First-principles data

At the DFT (PBEsol) level, the Co impurity on the (111) surface of iridium (Ir) (Fm$\bar{3}$m) (fcc-site adsorption of atomic Co on the terrace, line density 1 per 8.1 Å of step, non-reconstructed (332) vicinal face with close-packed B steps (triangular risers), 12.5 Å terrace width) (remark: not checked against measurements; on a coarse k-mesh) shows an energy above its best site as an adatom on the terrace of 0.10 eV.